Simulation summary

a-SiO2 surface at a coverage of 4.1 OH/nm², band of the rock of CH3 bonded to C (mixed with the N-C stretch of CH2 bonded to C and N; C-C stretch of CH3 bonded to C; the 2nd highest in wavenumber of 3 such; one mode per cell) at the reacting site before the step O-H* + O-Hf(NEtMe)3* → (O)2Hf(NEtMe)2* + HNEtMe (earlier: Hf(NEtMe)4 binds at O-H and loses NEtMe as HNEtMe), supercell cross-section 1.5 nm² by rev-vdW-DF2 (remark: such values missed their lab check in r2SCAN+rVV10; one small patch, and a learned potential made the glass) → band position (harmonic approximation) 876 cm⁻¹